hybrid DFT (HSE06) gives an O vacancy near the SiO₂/Si₀.₇₅Ge₀.₂₅(110) interface, Si₀.₇₅Ge₀.₂₅ coherently strained to Si (0.3 Å into the a-SiO₂ from interface 1) (remark: one site in one model; one charge is only metastable; includes a wider rearrangement of the stack; this method missed its lab check) an energy of the 0/-1 transition level relative to the valence-band edge of Si₀.₇₅Ge₀.₂₅ of 2.62 eV, an energy of the 0/-2 transition level relative to the valence-band edge of Si₀.₇₅Ge₀.₂₅ of 1.79 eV and an energy of the -1/-2 transition level relative to the valence-band edge of Si₀.₇₅Ge₀.₂₅ of 0.96 eV.